Computed values

Compound	Space group	Case	Method	Remark	Result
N at an interstitial site of the Σ5(210)[001] STGB in Al₃Sc (L12 structure)	-	boundary loaded with 0.89 solute atoms per nm²	GGA-PBEsol	not checked against measurements	segregation energy from the same sort of site in bulk Al₃Sc (negative if bound) at the most stable site -0.64 eV
the reaction AlH(CH3)2Cl* + Ti(CH3)Cl2* → Al(CH3)2Cl* + TiH(CH3)Cl2* on Al-terminated γ-TiAl(110)	-	-	harmonic transition-state theory on optB88-vdW//rev-vdW-DF2	the same calculation in rev-vdW-DF2 missed its lab check on barriers; the saddle is only one stage's, and another may be higher; the barrier may be far too high, as the path may not begin at the reactant's lowest pose; the path may not begin at the reactant's pose; DFT didn't follow the whole path	lg(k_rev/s⁻¹) at 300 °C, site-normalised, unit coverages 5.1
monoclinic (P21/c) Hf0.5Zr0.5O2 with Y on 3.12% of the cation sites, Gd on 3.12% of the cation sites and compensating vacancies on 1.56% of the O sites	-	stress-free, one quasi-random Hf15Zr15YGdO63 cell	r²SCAN	not checked against measurements	mean high-frequency relative permittivity 4.62
free pair of neutral scandium and tungsten atoms	-	pair energy minus the sum of the isolated-atom energies, lowest state found	scalar-relativistic ωB97M-V	not checked against measurements; lacks spin-orbit coupling, which matters here	two-body interaction energy at 1 Å separation 133.9 eV; two-body interaction energy at 1.1 Å separation 82.87 eV; two-body interaction energy at 1.2 Å separation 51.12 eV; two-body interaction energy at 1.3 Å separation 30.82 eV; two-body interaction energy at 1.4 Å separation 17.99 eV; two-body interaction energy at 1.5 Å separation 10.07 eV
dissociative electron attachment to gas-phase VO(NH₂) yielding O⁻ and V(NH₂)	-	-	ωB97M-V//ωB97X-D3(BJ)	not checked against measurements; unsure, as CCSD(T) disagrees	thermochemical reaction threshold ΔE(0 K) 4.69 eV
Ir(111) surface with a 1/4 ML (2×2) oxygen overlayer in fcc hollow sites	-	Si atom (bonded to O and 3 C) of intact adsorbed SiMe3(OMe), adsorbate coverage of 0.98 per nm²	r2SCAN+rVV10	a bond of the surface opens	Si–O bond length 1.70 Å; shortest Si–C bond 1.85 Å; distance from Si to its farthest bonded C neighbor 1.87 Å; height relative to the topmost heavy atom of the surface before adsorption 2.3 Å
amorphous In-Ga-Zn oxide (In:Ga:Zn = 2:1:2)	-	O atom (bonded to 1 Ga and 2 Zn; 3.26 Å from the defect) at an O vacancy (charge +2; the missing O was bonded to 1 In, 1 Ga and 1 Zn; nearest metals Zn at 2.3 Å, Ga at 2.7 Å, In at 3.0 Å, In at 3.1 Å and Ga at 3.4 Å)	LAK on r2SCAN geometries	such values missed their lab check; a learned potential made the glass	oxygen-17 quadrupolar coupling C_Q 3.89 MHz
gas-phase dissociative ionization e⁻ + Ru(allyl)2(CO)2 → Ru(allyl)2(CO)⁺ + CO + 2 e⁻	-	-	PBE0-D3(BJ)//ωB97X-D3(BJ)	not checked against measurements	thermochemical reaction threshold ΔE(0 K) 8.54 eV
gas-phase reaction CH3C(CH2)OH → CH3C(CH2)O + H	-	-	a collision-limit estimate on ωB97M(2)//PBE0-D3(BJ) with Lindemann falloff	not checked against measurements	log10(k_max / s⁻¹) at 300 °C in 100 Pa N₂, with k_max an upper bound on the rate constant -15.1
gas-phase reaction TiCl4(NMe3) → TiCl4 + NMe3	-	-	a collision-limit estimate on CCSD(T)//PBE0-D3(BJ)	not checked against measurements	upper-bound log10 k(p→∞) at 200 °C, with k in s⁻¹ 10.2; upper-bound log10 k(p→∞) at 300 °C, with k in s⁻¹ 11.7; upper-bound log10 k(p→∞) at 400 °C, with k in s⁻¹ 12.7
cubic zirconium(IV) carbide	Fm3̄m, no. 225	(211) face, 15.4 Å slab, relaxed in the 1×1 cell, a cut that shares one atomic plane's atoms between the two sides, with C outermost on one side and Zr on the other, on the side cut with C outermost, for the C atom 1.43 Å below the outermost atom	r²SCAN	may depend on the slab's thickness; a molecule has left the face, so the crystal has begun to decompose; r2SCAN probably overstates the clean faces' magnetism	outward relaxation relative to the bulk-terminated position 0.11 Å; magnitude of the lateral shift from the unrelaxed bulk position 0.20 Å; Bader charge -1.93 e; d_min(C-Zr) 2.207 Å; site-resolved magnetic moment 0.00 μB
c-elemental silicon	-	Os in an interstitial position, charge -1, spin 1/2, about D2d symmetry, nucleus: Si with 4 Si at 2.35 to 2.36 Å, 4.49 Å from the atom with the most spin, mean of 8 alike	HSE	the isotropic part lacks core polarization	smallest-magnitude principal value of the ²⁹Si hyperfine tensor -19.6 MHz; ²⁹Si A-tensor principal component of second-largest magnitude -20.5 MHz; largest-magnitude principal value of the ²⁹Si hyperfine tensor -24.1 MHz
an isolated pair of neutral Ag and Hf atoms	-	lowest electronic state found, positive if the Hf end is positive	scalar-relativistic r2SCAN	-	μ(R = 1.5 Å) 2.58 D; μ(R = 1.6 Å) 2.72 D; μ(R = 1.8 Å) 2.38 D; μ(R = 2 Å) 1.88 D; μ(R = 2.2 Å) 1.60 D; μ(R = 2.4 Å) 1.41 D
non-crystalline SiO₂	-	one Xe atom, closest guest–host pair Xe···O at 2.81 Å, in one cell's bottleneck, bounded by a ring of 9 Si plus 9 O and centred 2.21 Å from the nearest atom of the glass without the guest	PBE0-D3(BJ) on r2SCAN+rVV10 geometries	not checked against measurements; a learned potential made the glass	ETS − E_gas for permeation (TS: highest point of the easiest path through the glass, gas: free-gas reference state) 2.31 eV; diffusion barrier (highest point on the lowest-barrier path through the glass, relative to the lowest-energy site) 2.80 eV
gas-phase DEA reaction AsO₂F + e⁻ → AsOF⁻ + O	-	-	r2SCAN-D4//ωB97X-D3(BJ)	not checked against measurements	thermochemical reaction threshold ΔE(0 K) 1.41 eV
CN/IrSi(011), Si-terminated (axes b < a < c)	-	surface cell area 1.57 nm²	RPBE//rev-vdW-DF2	not checked against measurements; the surface itself rearranges	E_f/adsorbate (mean) at 7.6 per nm², gas references CH₄, NH₃ and H₂ 2.97 eV; E_f/adsorbate (mean) at 8.3 per nm², gas references CH₄, NH₃ and H₂ 3.08 eV; E_f/adsorbate (mean) at 11.4 per nm², gas references CH₄, NH₃ and H₂ 3.52 eV
gaseous TaMe5	-	name: pentamethyltantalum	PBE0-D3(BJ)//ωB97X-D3(BJ)	not checked against measurements	first vertical ionization energy 8.65 eV; adiabatic ionization energy (rearranged cation) 7.51 eV; vertical electron affinity 0.11 eV; adiabatic EA 0.35 eV; E(neutral) − E(anion) at the anion's equilibrium geometry 0.74 eV
Ti(NH₂)* dissociation to Ti(NH)* + H* on the TiN(100) surface exposing both N and Ti	-	-	rev-vdW-DF2	this method missed its lab check; the barrier may be too low, as DFT didn't follow the whole path	reaction barrier measured from the adsorbed reactant 0.82 eV
α-aluminium oxide	R3̄c, no. 167	N-on-O substitution, charge 0, spin 1/2, about C2 symmetry, nucleus: Al with 5 O at 1.84 to 2.02 Å and 1 N at 2.02 Å, 2.02 Å from the atom with the most spin, mean of 2 alike	PBEsol on HSE06 geometries	-	N↑ − N↓ in the atom's Voronoi cell 0.012 electrons
gas-phase ion-pair formation e⁻ + SbH2Et → SbH2⁻ + C2H5⁺ + e⁻	-	-	B2GP-PLYP-D3(BJ)//ωB97X-D3(BJ)	not checked against measurements	thermochemical reaction threshold ΔE(0 K) 9.06 eV
an O vacancy with 2 N in place of 2 O beside it near the interface of amorphous SiO2 on amorphous InGaZnO4 (model 2)	-	2.3 Å into the amorphous InGaZnO4 from interface 1	HSE	one site in one model; the defect moves or rebonds away from this site; an unsure charge correction; a lower structure may be missing; a nearby site is lower; a lower state of another sort isn't counted; includes a wider rearrangement of the stack; its depth differs with its charge; not checked against measurements	passivation reaction energy (negative if exothermic) exchanging atoms with N₂ molecules and O₂ molecules, Fermi level at mid-gap of amorphous InGaZnO₄ 6.21 eV
C	Fd-3m	Pt on C's site, charge +1, 1 unpaired electron	r²SCAN	rough, as its electronic state depends on the k-points; the force constants are rough	harmonic platinum–carbon stretch constant for the 4 closest carbon atoms 29.3 eV/Å²
amorphous InGaZnO_x (In/Ga/Zn molar ratio 1/3/2)	-	O atom (bonded to 1 Ga and 2 Zn at 1.92 to 2.06 Å), pristine, quenched model 7	r²SCAN	such values missed their lab check; a learned potential made the glass	oxygen-17 quadrupolar coupling C_Q 3.57 MHz; electric-field-gradient (EFG) asymmetry η 0.82
gas-phase reaction InMe2(OiPr) + NH3 → InMe2(NH2) + iPrOH	-	-	PBE0-D3(BJ)	not checked against measurements	reaction enthalpy at 298 K 25.2 kJ/mol; reaction entropy at 298 K and 1 bar 28 J/(mol K)